First-principles data

At the r²SCAN level, SrBi2F11 [Ibam] shows a heat of formation of -2.53 eV/atom.